According to r2SCAN+U, MgMo₂O₅ (space group Cmcm) has a net magnetization of 0.0 μB/atom.